{"formula": "4H-SiC", "case": "defect pair of a native carbon interstitial and vanadium incorporated on the silicon sublattice, lowest formation energy configuration for each q", "xc": "HSE06", "remark": "a charge isn't stable at this strain; not checked against measurements", "change in defect formation energy at -2% biaxial strain in the (001) plane for charge state 0 [meV]": 977}
{"formula": "HfO₂", "sg": "Pca2₁", "case": "Ta_Hf-Si_Hf complex, lowest formation energy configuration for each q", "xc": "HSE06", "remark": "it may have changed its form; not checked against measurements", "formation enthalpy change of the defect in charge state +1 with -2% equibiaxial strain in the (001) plane, Fermi energy at the valence-band edge [meV]": -227}